Simulation summary

Se3Sr [Pc] by DFT-PBEsol => average distance from the Sr site to its 7 nearest neighbors 3.156 Å